Calculated properties

compound & system & functional & remark & initial-state energy relative to an isolated neutral dangling bond, gas-phase H2 and a hole at the valence-band maximum of Si0.25Ge0.75 [eV] \\
\hline
a Ge dangling bond (backed by two Ge and one Si) near the interface of SiO2 on relaxed Si0.25Ge0.75(001) & 0.5 Å into the Si0.25Ge0.75 from interface 2, total charge +1, reaction: Ge-H + H in a bond of the channel → bare Ge + H2 & HSE06 & one path at one site in one model; the reactants have a lower arrangement; this method missed its lab check & 0.18 \\